{"compound": "[Cu(iPr-amd)]2/N₂H₄ thermal ALD of Cu on Cu(111)", "system": "doses: 10 Pa for 2 s then 100 Pa for 10 s, with 5 s purges, iPr-amd: N,N'-diisopropylacetamidinate", "method": "a mean-field microkinetic model on rev-vdW-DF2 (worse than guessing on published processes)", "remark": "this model missed its lab check; the precursor already loosens a ligand as it lands; the model has no sink for the precursor's carbon, so any that stays limits growth; unlimited, CVD-like growth from an endless supply of gas", "net Cu atom uptake per ALD cycle at 100 °C [atoms/nm²]": 6.4, "net Cu atom uptake per ALD cycle at 200 °C [atoms/nm²]": 240, "net Cu atom uptake per ALD cycle at 300 °C [atoms/nm²]": 4300}
{"compound": "GaN", "system": "lithium–lithium complex (Li_{Ga}–Liᵢ), charge 0, spin 1/2, about Cs symmetry, nucleus: Ga with 4 N at 1.93 to 1.96 Å, 1.94 Å from the atom with the most spin", "method": "hybrid DFT (HSE06)", "⁶⁹Ga quadrupolar coupling constant C_Q [MHz]": 16.0, "EFG asymmetry (V_xx − V_yy)/V_zz": 0.22, "integrated spin magnetization in the atom's Voronoi volume [electrons]": -0.008, "s contribution to the site's PAW-sphere spin magnetisation [electrons]": -0.005, "p contribution to the site's PAW-sphere spin magnetisation [electrons]": -0.012, "integrated d spin density inside the atomic PAW sphere [electrons]": 0.007}
{"compound": "a-InZnO (In:Zn = 1:1)", "system": "O atom (neighbours Zn at 1.90 Å (which has 4 O), Zn at 1.91 Å (4 O), Zn at 1.94 Å (4 O), Zn at 2.36 Å (5 O)), melt-quench model no. 5, without defects", "method": "HSE06 ΔSCF on r2SCAN geometries", "remark": "not checked against measurements; a learned potential made the glass", "ΔE_B(O 1s) with respect to the pristine-film O average [eV]": -0.51}
{"compound": "Ag", "space_group": "Fm-3m", "system": "interstitial Cl at the 1/2⟨110⟩ edge dislocation, Burgers vector 1/2⟨110⟩, line along ⟨112⟩, glide plane (111), one defect per 9.9 Å of line", "method": "RPBE on PBEsol geometries", "remark": "the same calculation in r2SCAN missed its lab check", "binding energy to the dislocation (positive = attractive) [eV]": 1.34}
{"compound": "the aqueous oxidation of the Si-H bond of SiH(SiH3)(OH)-H (a cluster model of silicon) by HO2⁻", "system": "3 further explicit waters, etchant at 1 mol/L, multistep oxidation", "method": "ωB97M-V/C-PCM//B3LYP-D4", "remark": "this method missed its lab check", "ΔG_RC relative to isolated reactants (T = 25 °C) [kJ mol⁻¹]": -15.6, "Gibbs free energy of the first transition state (Si-O bond formation) relative to the separated reactants at 25 °C [kJ mol⁻¹]": 11.5, "ΔG_IM relative to the sum of the isolated reactants (adduct intermediate, T = 25 °C) [kJ mol⁻¹]": -12.3, "ΔG(separated reactants → product complex) at 25 °C [kJ mol⁻¹]": -443.6}
{"compound": "α-cristobalite SiO2(101) with 4.9 single silanols per nm²", "system": "band of the antisymmetric deformation of CH3 bonded to Si (6 modes per cell) at the reacting site before the step O-SiMe3* + ZrCp(NMe2)3 → O-Zr(C5H5)(NMe2)2* + SiMe3(NMe2) (earlier: SiMe3(NMe2) binds at O-H and loses NMe2 as HNMe2), 1.6 nm² cell", "method": "rev-vdW-DF2", "remark": "not checked against measurements", "surface-normal component of the infrared intensity per cell [km/mol]": 8.1}
{"compound": "the reaction Si2H6* → 2 SiH3* on Si-terminated PtSi(011) (axes b < a < c) precovered with 5.1 F per nm²", "system": "1.58 nm² cell", "method": "RPBE//rev-vdW-DF2", "remark": "it may split as it lands; only an estimate, as no saddle converged; the reactant is unbound in this method, so this means little", "activation energy (E_a) relative to the adsorbed reactant state [eV]": 2.34}
{"compound": "a-GaZnO (Ga:Zn = 2:1)", "system": "O atom (bonded to 3 Ga at 1.84 to 1.94 Å), melt-quench model no. 4, without defects", "method": "DFT (r2SCAN)", "remark": "such values missed their lab check; a learned potential made the glass", "C_Q(¹⁷O) [MHz]": 4.20, "electric-field-gradient (EFG) asymmetry η": 0.40}
{"compound": "single Mg adatom on clean Ge(100)-p(2×2) with buckled dimers", "system": "unreacted adsorbed state", "method": "r2SCAN+rVV10", "remark": "this method missed its lab check", "energy gain on adsorption of an isolated atom, E(slab) + E(free atom) − E(adatom/slab) [eV]": 1.93}
{"compound": "RhCp(CO)2 adsorbed on Rh(211) precovered with 1.7 (Cp) per nm²", "system": "surface cell area 1.78 nm²", "method": "rev-vdW-DF2", "remark": "this method missed its lab check on clean surfaces; the layer rearranges into a higher form than its reference, and a lower one may exist; an adsorbate's ring lies on the surface, and has nearly left its metal; a bond is so stretched that an adsorbate may be little more than its pieces; it may split as it lands; the search may have missed a lower arrangement of the layer", "E_ads − E_ads(clean surface), positive if weaker [eV]": 0.63}
{"compound": "transition state of the gas-phase protolysis Al(CH3CH(CH3)O)(CH3)2 + CH3OH → Al(CH3CH(CH3)O)(CH3O)(CH3) + CH4", "system": "singlet pathway", "method": "ωB97X-D3(BJ)", "absolute value of the imaginary frequency [cm-1]": 1288, "r(Al–H) for the extra bond linking the two reactants [Å]": 1.80, "MBO(Al–H) for the additional bond between reactants 1 and 2": 0.15, "Hirshfeld fragment charge (first reactant) [e]": -0.02}
{"compound": "polar orthorhombic (Pca21) ZrO2 with Ce on 6.25% of the cation sites", "system": "(001) film at +3% biaxial strain, one quasi-random Zr30Ce2O64 cell, uniform polarization reversal with the polar and spacer layers swapping roles", "method": "DFT (r2SCAN)", "remark": "the same calculation in r2SCAN+rVV10 missed its lab check; real films switch at far lower fields", "intrinsic E_c from the steepest slope of the path (forward) [MV/cm]": 27.8, "intrinsic E_c from the steepest slope of the path (backward) [MV/cm]": 24.3}
{"compound": "AlI₂* + CuCl* → AlClI₂* + Cu* on Al/Cu-terminated θ-CuAl₂(101)", "method": "optB88-vdW//rev-vdW-DF2", "remark": "the same calculation in rev-vdW-DF2 missed its lab check; the saddle is only one stage's, and another may be higher; DFT didn't follow the whole path", "E_act vs. separately adsorbed reactants [eV]": 0.01}
{"compound": "gaseous P(NCO)3", "system": "name: tris(isocyanato)phosphine", "method": "CCSD(T)//ωB97X-D3(BJ)", "remark": "not checked against measurements", "IE_v [eV]": 9.85, "adiabatic ionization energy (AIE) [eV]": 9.11, "EA_adiab [eV]": 0.80, "anion vertical electron detachment energy (VEDE) [eV]": 3.09}
{"compound": "initially bare Pd(111), after adsorbing 7.6 F per nm²", "system": "0.79 nm² cell", "method": "RPBE//r2SCAN+rVV10", "remark": "a rebuilt layer, which a real surface needn't reach; its electronic state is in doubt; r2SCAN+rVV10 missed its lab check on level shifts; r2SCAN+rVV10's magnetism here may be an artefact", "surface work function [eV]": 6.30, "ΔΦ relative to the unmodified surface [eV]": 1.27}
{"compound": "MoN", "space_group": "No. 62", "system": "gold diffusing by the vacancy mechanism, replacing molybdenum, paired with a molybdenum vacancy, with b < c < a", "method": "DFT (r2SCAN)", "remark": "a structure wasn't relaxed in its final electronic state", "net Bader charge of the Au atom in the transition state [e]": 0.38, "transition-state gold magnetic moment [Bohr magnetons]": 0.03, "relaxation volume ΔV_rel at the transition state [Å³]": 4.2, "d_min(Au-N) at the TS [Å]": 2.19, "d_min(Au-Mo) at the TS [Å]": 2.64}
{"compound": "hexagonal La2O3", "space_group": "P-3m1", "system": "Sr on La's site next to a vacancy of O, in its lowest form at each charge", "method": "DD-r2SCAN", "remark": "not checked against measurements", "relaxation volume in charge state 0 [Å³]": 5.1}
{"compound": "intermediate species formed as Mo(CH₂CHCH₂)₄ and HI undergo gas-phase protonolysis to Mo(CH₂CHCH₂)₃I and CH₃CHCH₂", "system": "S = 0, reacting bonds present: only the original Mo-C and the newly formed H-C", "method": "r2SCAN-D4//ωB97X-D3(BJ)", "remark": "not checked against measurements", "H − H(separated reactants) at 298 K [kJ mol⁻¹]": 19.5}
{"compound": "InMe3 adsorbed on bare rutile GeO2(110)", "system": "coverage 0.93 per nm², reacted: split into InC2H6 (on O) and CH3 (on Ge), 1 In-C bond opened", "method": "RPBE-D3//r2SCAN+rVV10", "remark": "not checked against measurements; depends on the slab's thickness", "reactive adsorption energy E_ads vs. gas-phase adsorbate (more negative = stronger binding) [eV]": -2.70}
{"compound": "NbB₂", "space_group": "No. 191", "system": "V_B–O complex, O coordinated by 1 B", "method": "RPBE on rescaled r2SCAN geometries", "remark": "not checked against measurements; the real crystal is probably full of vacancies, unlike this ideal one", "interstitial O–vacancy binding energy without zero-point correction (positive = attractive) [eV]": 1.04, "E_b(O–vacancy) for interstitial O (positive = bound, incl. r²SCAN ZPE) [eV]": 1.09}
{"compound": "C", "space_group": "No. 227", "system": "aluminum–carbon complex (Al_{C}–Cᵢ), charge -2, spin 1/2, about Cs symmetry, nucleus: C with 4 C at 1.50 to 1.56 Å, 2.17 Å from the atom with the most spin, mean of 2 alike", "method": "hybrid DFT (HSE06)", "¹³C Fermi contact term a [MHz]": 43.5, "b(¹³C) (where A∥ = a + 2b) [MHz]": 3.49, "integrated spin magnetization in the atom's Voronoi volume [electrons]": 0.033, "s contribution to the site's PAW-sphere spin magnetisation [electrons]": 0.006, "p contribution to the site's PAW-sphere spin magnetisation [electrons]": 0.014}
{"compound": "AlN", "system": "zinc–hydrogen complex (Zn_{Al}–Hᵢ), charge +1, spin 1/2, about Cs symmetry, nucleus: N with 4 Al at 1.89 to 1.91 Å, 2.98 Å from the atom with the most spin, mean of 2 alike", "method": "DD-PBE0 on HSE06 geometries", "¹⁴N isotropic hyperfine coupling constant [MHz]": 1.61, "nitrogen-14 anisotropic hyperfine parameter (A∥ − a)/2 [MHz]": 2.70, "¹⁴N NQCC [MHz]": 0.36, "integrated spin magnetization in the atom's Voronoi volume [electrons]": 0.048}
{"compound": "a-Hf₂Si₂O₅N₂", "system": "reaction Si-O + NH3 → Si-NH2 + H-O of one molecule with one Si-O bond, at a 1.6 Å bond chosen as representative, where the Si under attack is bound to 2 O and 2 N and the departing O to 1 Si and 2 Hf, that O having back bonds at 94° and 154° to the bond", "method": "transition-state theory on r2SCAN+rVV10", "remark": "not checked against measurements; a learned potential made the glass; other bonds change too; may be several orders of magnitude too high; the search is unsure in glasses with a metal; the highest of 3 saddles; rough, as the saddle's unstable mode wasn't resolved; a higher saddle may lie on the way; no tunnelling or back reaction", "log10 of the reaction rate per bond in s⁻¹ at 25 °C, in equilibrium with the gas at 1 bar": -37.1}
{"compound": "Si vacancy near the SiO₂/relaxed Si₀.₇₅Ge₀.₂₅(001) interface", "system": "Si₀.₇₅Ge₀.₂₅ side of interface 1, d = 3.8 Å, NN = 1 Ge + 3 Si", "method": "hybrid DFT (HSE06)", "remark": "one site in one model; shallow levels aren't counted; includes a wider rearrangement of the stack; the defect moves or rebonds away from this site", "stable charge from the valence band maximum to the conduction band minimum of Si₀.₇₅Ge₀.₂₅ [e]": 0.00}
{"compound": "the gas-phase protolysis SiH2Cl2 + HBr → SiHBrCl2 + H2", "method": "r2SCAN-D4//ωB97X-D3(BJ)", "remark": "the same calculation in ωB97M-V missed its lab check on activation energies", "enthalpy of activation at 298 K (singlet pathway, from separated reactants) [kJ mol⁻¹]": 127.6}
{"compound": "CdSe", "space_group": "No. 186", "system": "B4 structure, tensile axis ∥ [21̄1̄0], uniaxial stress state", "method": "DFT (r2SCAN)", "true stress at 23.1% elongation [GPa]": 4.97}
{"compound": "aqueous complexation equilibrium Ag(C₃H₄N₂)(H₂O)₃⁺ + C₃H₄N₂ = Ag(C₃H₄N₂)₂⁺ + 3 H₂O", "system": "ligand, in any protonation state: pyrazole", "method": "ωB97M-V/SMD//B3LYP-D4 with no outer waters", "remark": "this method missed its lab check; the method's mean absolute error on like measurements is 9.3 log units", "lg K for complex formation at 25 °C": 5.6, "standard Gibbs free energy change for the reaction at 25 °C [kJ mol⁻¹]": -32.2}
{"compound": "polar Pca2_1 Hf₀.₅Zr₀.₅O₂(001) slab between the Ti faces of two TiN(111) electrodes shorted together", "system": "8 cation planes, ordered alloy model, TiN in the rock-salt structure strained to fit the film, abrupt interfaces with a single polar domain, P counted from cubic fluorite, top-interface first electrode plane with its metal swapped for Ta, polarized away from the top interface", "method": "LDA on r2SCAN+rVV10 geometries", "remark": "the same calculation in HSE06 missed its lab check; the film became distorted at an interface", "n-type SBH (polarization away from the interface) [eV]": 0.79, "electron Schottky barrier height with polarization pointing toward the interface [eV]": 0.30, "hole Schottky barrier height with polarization pointing away from the interface [eV]": 3.17, "hole Schottky barrier height with polarization pointing toward the interface [eV]": 3.66}
{"compound": "hydroxylated anatase TiO2(001), with 4.7 terminal OH per nm²", "system": "Ti atom (in C2H8NOTi; bonded to O and N, and to 2 O of the surface) of the adsorbed product of the step (O)2Ti(NMe2)2* + H2O → (O)2Ti(NMe2)(OH)* + HNMe2 (earlier: Ti(NMe2)4 binds at O-H and loses NMe2 as HNMe2, then the grafted group loses NMe2 as HNMe2 to another O-H), coverage 0.78 per nm²", "method": "r2SCAN ΔSCF on r2SCAN+rVV10 geometries", "remark": "not checked against measurements; the real surface's full reconstruction is left out; one NMe2 had taken a further hydrogen beforehand, which the equation doesn't show; the product may have lower forms; less sure, as electrons probably drifted into a level that the hole pulls down; less sure for a transition metal in a compound", "core-level Ti 2p3/2 binding-energy shift (relative to Ti bonded to 4 N in gaseous Ti(NMe2)4) [eV]": 2.70, "final-state (screening) part of the Ti 2p3/2 shift (relative to Ti bonded to 4 N in gaseous Ti(NMe2)4) [eV]": -0.44}
{"compound": "the reaction CH3F* → CH3* + F* on Si/Ti-terminated Ti5Si3(0001)", "method": "harmonic transition-state theory on rev-vdW-DF2", "remark": "this method missed its lab check on barriers; the program warned about an electronic state", "log10 of the forward rate coefficient in s⁻¹ at 200 °C": 9.1, "log10 of the forward rate coefficient in s⁻¹ at 300 °C": 9.8, "log10 of the forward rate coefficient in s⁻¹ at 400 °C": 10.4, "log10 of the reverse rate constant in s⁻¹ at 300 °C, per site at unit coverages": -23.3, "log10 of the reaction probability per incident gas molecule at 300 °C": -0.7}
{"compound": "gas-phase reaction LaCp2(NHMe) → LaCp2 + NHMe", "method": "a collision-limit estimate on PBE0-D3(BJ)", "remark": "not checked against measurements", "log10 of an upper bound on the high-pressure rate constant in s⁻¹ at 200 °C": -18.8, "log10 of an upper bound on the high-pressure rate constant in s⁻¹ at 300 °C": -12.1, "log10 of an upper bound on the high-pressure rate constant in s⁻¹ at 400 °C": -7.5}
{"compound": "Zn₄SeS₃", "space_group": "No. 215", "system": "bismuth substituting for selenium (Bi_{Se}), ordered compound, μ_i set to the pure elements", "method": "r2SCAN with HSE06 band edges", "remark": "not checked against measurements", "formation energy ΔE_f with the Fermi level at the center of the bandgap [eV]": 3.80, "favored charge state for the Fermi level at the gap center [e]": 0.00}